Calculated properties

| crystal | space group | system | theory | result |
|---|---|---|---|---|
| LaIr2B2N | I4/mmm, tetragonal | - | DFT (PBEsol) | product of resistivity and electron mean free path in the ab plane 20.93 10⁻¹⁶ Ω m²; ρ × λ parallel to the c axis 22.80 10⁻¹⁶ Ω m²; Poisson's ratio (Hill) 0.320; longitudinal sound velocity v_l (polycrystalline) 5.547 km s⁻¹; transverse elastic wave velocity in the polycrystal 2.852 km s⁻¹; Debye temperature derived from elastic moduli 409.0 K |
| PdNiCuSi | I-4m2, tetragonal | - | DFT (PBEsol) | product of resistivity and electron mean free path in the ab plane 11.15 10⁻¹⁶ Ω m²; ρ × λ parallel to the c axis 5.972 10⁻¹⁶ Ω m² |
| CaPdAuAg | I-4m2, tetragonal | - | GAM | product of resistivity and electron mean free path in the ab plane 15.86 10⁻¹⁶ Ω m²; ρ × λ parallel to the c axis 12.02 10⁻¹⁶ Ω m² |
| ZnSi3 | P-6m2, hexagonal | - | DFT (PBEsol) | product of resistivity and electron mean free path in the ab plane 4.365 10⁻¹⁶ Ω m²; ρ × λ parallel to the c axis 5.324 10⁻¹⁶ Ω m² |
| NbCo2B2 | I4/mmm | - | DFT (PBEsol) | product of resistivity and electron mean free path in the ab plane 9.234 10⁻¹⁶ Ω m²; ρ × λ parallel to the c axis 5.002 10⁻¹⁶ Ω m²; Poisson's ratio (Hill) 0.243; longitudinal sound velocity v_l (polycrystalline) 8.247 km s⁻¹; transverse elastic wave velocity in the polycrystal 4.805 km s⁻¹; Debye temperature derived from elastic moduli 750.7 K |
| ZrGe | P63/mmc, hexagonal | - | DFT (PBEsol) | product of resistivity and electron mean free path in the ab plane 26.96 10⁻¹⁶ Ω m²; ρ × λ parallel to the c axis 20.61 10⁻¹⁶ Ω m²; total energy with respect to the Fm-3m structure 195.9 meV/atom |
| TaAl | P63/mmc, hexagonal | - | r2SCAN meta-GGA | product of resistivity and electron mean free path in the ab plane 9.144 10⁻¹⁶ Ω m²; ρ × λ parallel to the c axis 24.73 10⁻¹⁶ Ω m² |
| LaAgZn2 | R3m, rhombohedral | - | r2SCAN meta-GGA | product of resistivity and electron mean free path in the ab plane 10.36 10⁻¹⁶ Ω m²; ρ × λ parallel to the c axis 24.51 10⁻¹⁶ Ω m² |
| PtPdNi2Si2 | P4mm | - | DFT (PBEsol) | product of resistivity and electron mean free path in the ab plane 24.76 10⁻¹⁶ Ω m²; ρ × λ parallel to the c axis 34.46 10⁻¹⁶ Ω m²; Poisson's ratio (Hill) 0.348; longitudinal sound velocity v_l (polycrystalline) 5.530 km s⁻¹; transverse elastic wave velocity in the polycrystal 2.669 km s⁻¹; Debye temperature derived from elastic moduli 385.2 K |
| BaPdInSn | R3m, rhombohedral | - | r2SCAN meta-GGA | product of resistivity and electron mean free path in the ab plane 17.50 10⁻¹⁶ Ω m²; ρ × λ parallel to the c axis 24.62 10⁻¹⁶ Ω m² |
| ZrNbMo | P3m1, trigonal | - | r2SCAN meta-GGA | product of resistivity and electron mean free path in the ab plane 8.854 10⁻¹⁶ Ω m²; ρ × λ parallel to the c axis 6.598 10⁻¹⁶ Ω m² |
| MoPd3Zn2 | P4/mmm, tetragonal | - | DFT (PBEsol) | product of resistivity and electron mean free path in the ab plane 10.16 10⁻¹⁶ Ω m²; ρ × λ parallel to the c axis 12.84 10⁻¹⁶ Ω m²; Poisson's ratio (Hill) 0.315; longitudinal sound velocity v_l (polycrystalline) 5.309 km s⁻¹; transverse elastic wave velocity in the polycrystal 2.759 km s⁻¹; Debye temperature derived from elastic moduli 381.2 K |
| Zn3Ir | I4/mmm, tetragonal | lattice fixed to that of Zn3Al | r2SCAN meta-GGA | product of resistivity and electron mean free path in the ab plane 11.54 10⁻¹⁶ Ω m²; ρ × λ parallel to the c axis 8.747 10⁻¹⁶ Ω m² |
| TiAu | P4/mmm, tetragonal | - | r2SCAN meta-GGA | product of resistivity and electron mean free path in the ab plane 5.070 10⁻¹⁶ Ω m²; ρ × λ parallel to the c axis 7.837 10⁻¹⁶ Ω m² |
| SrMgZrPt2 | I-4m2 | - | DFT (PBEsol) | product of resistivity and electron mean free path in the ab plane 16.53 10⁻¹⁶ Ω m²; ρ × λ parallel to the c axis 19.27 10⁻¹⁶ Ω m²; Poisson's ratio (Hill) 0.369; longitudinal sound velocity v_l (polycrystalline) 3.783 km s⁻¹; transverse elastic wave velocity in the polycrystal 1.722 km s⁻¹; Debye temperature derived from elastic moduli 205.8 K |
| Pt | Fm-3m, cubic | ε = +3% along [001], all other strain components zero | WC | product of resistivity and electron mean free path in the ab plane 3.558 10⁻¹⁶ Ω m²; ρ × λ parallel to the c axis 3.640 10⁻¹⁶ Ω m²; strain energy per atom 14.40 meV/atom; applied uniaxial stress (σ > 0 for tension) 9.296 GPa |
| Sc2InAlC | P4/mmm | - | DFT (PBEsol) | product of resistivity and electron mean free path in the ab plane 50.51 10⁻¹⁶ Ω m²; ρ × λ parallel to the c axis 50.92 10⁻¹⁶ Ω m²; Poisson's ratio (Hill) 0.195; longitudinal sound velocity v_l (polycrystalline) 6.790 km s⁻¹; transverse elastic wave velocity in the polycrystal 4.179 km s⁻¹; Debye temperature derived from elastic moduli 537.8 K |
| ZrIr2Zn | P4/mmm, tetragonal | - | DFT (PBEsol) | product of resistivity and electron mean free path in the ab plane 24.01 10⁻¹⁶ Ω m²; ρ × λ parallel to the c axis 17.37 10⁻¹⁶ Ω m²; Poisson's ratio (Hill) 0.327; longitudinal sound velocity v_l (polycrystalline) 4.825 km s⁻¹; transverse elastic wave velocity in the polycrystal 2.448 km s⁻¹; Debye temperature derived from elastic moduli 329.5 K |
| hcp Cd | P63/mmc | - | DFT (PBEsol) | product of resistivity and electron mean free path in the ab plane 12.27 10⁻¹⁶ Ω m²; ρ × λ parallel to the c axis 11.40 10⁻¹⁶ Ω m² |
| BaLa2Zn3 | P4/mmm, tetragonal | - | DFT (PBEsol) | product of resistivity and electron mean free path in the ab plane 15.51 10⁻¹⁶ Ω m²; ρ × λ parallel to the c axis 19.37 10⁻¹⁶ Ω m²; Poisson's ratio (Hill) 0.258; longitudinal sound velocity v_l (polycrystalline) 3.423 km s⁻¹; transverse elastic wave velocity in the polycrystal 1.956 km s⁻¹; Debye temperature derived from elastic moduli 215.6 K |
| Ta2MoZn | P4/mmm, tetragonal | - | DFT (PBEsol) | product of resistivity and electron mean free path in the ab plane 19.08 10⁻¹⁶ Ω m²; ρ × λ parallel to the c axis 16.82 10⁻¹⁶ Ω m²; Poisson's ratio (Hill) 0.304; longitudinal sound velocity v_l (polycrystalline) 4.902 km s⁻¹; transverse elastic wave velocity in the polycrystal 2.602 km s⁻¹; Debye temperature derived from elastic moduli 343.4 K |
| Zr4TiAg | P4/mmm, tetragonal | - | DFT (PBEsol) | product of resistivity and electron mean free path in the ab plane 10.87 10⁻¹⁶ Ω m²; ρ × λ parallel to the c axis 25.96 10⁻¹⁶ Ω m²; Poisson's ratio (Hill) 0.346; longitudinal sound velocity v_l (polycrystalline) 4.642 km s⁻¹; transverse elastic wave velocity in the polycrystal 2.252 km s⁻¹; Debye temperature derived from elastic moduli 276.1 K |
| SrZnAg | P-6m2, hexagonal | - | DFT (PBEsol) | product of resistivity and electron mean free path in the ab plane 11.47 10⁻¹⁶ Ω m² |
| WPd2In | P4/mmm, tetragonal | - | DFT (PBEsol) | product of resistivity and electron mean free path in the ab plane 9.526 10⁻¹⁶ Ω m²; ρ × λ parallel to the c axis 10.39 10⁻¹⁶ Ω m²; Poisson's ratio (Hill) 0.335; longitudinal sound velocity v_l (polycrystalline) 4.605 km s⁻¹; transverse elastic wave velocity in the polycrystal 2.296 km s⁻¹; Debye temperature derived from elastic moduli 304.9 K |
| TaWMoP3 | R3, rhombohedral | - | DFT (PBEsol) | product of resistivity and electron mean free path in the ab plane 13.10 10⁻¹⁶ Ω m²; ρ × λ parallel to the c axis 8.291 10⁻¹⁶ Ω m²; Poisson's ratio (Hill) 0.252; longitudinal sound velocity v_l (polycrystalline) 6.339 km s⁻¹; transverse elastic wave velocity in the polycrystal 3.649 km s⁻¹; Debye temperature derived from elastic moduli 493.6 K |
| Pd2Si | Immm, orthorhombic | - | r2SCAN+D3(BJ) | product of resistivity and electron mean free path in the ab plane 7.630 10⁻¹⁶ Ω m²; ρ × λ parallel to the c axis 13.21 10⁻¹⁶ Ω m² |
| yuanjiangite (AuSn) | - | - | DFT (PBEsol) | product of resistivity and electron mean free path in the ab plane 10.43 10⁻¹⁶ Ω m²; ρ × λ parallel to the c axis 12.01 10⁻¹⁶ Ω m² |
| ScNi2Al | P4/mmm | - | r2SCAN meta-GGA | product of resistivity and electron mean free path in the ab plane 9.123 10⁻¹⁶ Ω m²; ρ × λ parallel to the c axis 7.065 10⁻¹⁶ Ω m² |
| AlCu3 | P4/mmm | - | DFT (PBEsol) | product of resistivity and electron mean free path in the ab plane 6.999 10⁻¹⁶ Ω m²; ρ × λ parallel to the c axis 7.261 10⁻¹⁶ Ω m² |
| La5Te | P4/mmm, tetragonal | - | DFT (PBEsol) | product of resistivity and electron mean free path in the ab plane 13.96 10⁻¹⁶ Ω m²; ρ × λ parallel to the c axis 13.94 10⁻¹⁶ Ω m²; Poisson's ratio (Hill) 0.295; longitudinal sound velocity v_l (polycrystalline) 2.886 km s⁻¹; transverse elastic wave velocity in the polycrystal 1.556 km s⁻¹; Debye temperature derived from elastic moduli 160.7 K |
| Ir3ZnGa2 | P4/mmm, tetragonal | - | DFT (PBEsol) | product of resistivity and electron mean free path in the ab plane 13.72 10⁻¹⁶ Ω m²; ρ × λ parallel to the c axis 17.01 10⁻¹⁶ Ω m²; Poisson's ratio (Hill) 0.317; longitudinal sound velocity v_l (polycrystalline) 4.885 km s⁻¹; transverse elastic wave velocity in the polycrystal 2.526 km s⁻¹; Debye temperature derived from elastic moduli 352.9 K |
| SrNbIr2Al | I-4m2 | - | DFT (PBEsol) | product of resistivity and electron mean free path in the ab plane 16.17 10⁻¹⁶ Ω m²; ρ × λ parallel to the c axis 16.75 10⁻¹⁶ Ω m²; Poisson's ratio (Hill) 0.388; longitudinal sound velocity v_l (polycrystalline) 4.276 km s⁻¹; transverse elastic wave velocity in the polycrystal 1.828 km s⁻¹; Debye temperature derived from elastic moduli 227.9 K |